| Compound | Case | Functional | Wiberg bond order from Mo to the ligand's phenolic O | Wiberg bond order from Mo to the ligand's phenolic OH | Wiberg bond index between molybdenum and the oxo oxygen | Mo–OH Wiberg bond index | Wiberg bond index (WBI) of the Mo–water bond |
|---|---|---|---|---|---|---|---|
| [MoO2(C6H5O2)(OH)(H2O)](aq) | distorted octahedral, singlet, ligand bound by 1 phenolic O and 1 phenolic OH, protonated at coordinated phenolic O; ligand, in any protonation state: catecholate | ωB97M-V/SMD//B3LYP-D4 with no outer waters | 0.63 | 0.16 | 1.73 | 0.77 | 0.17 |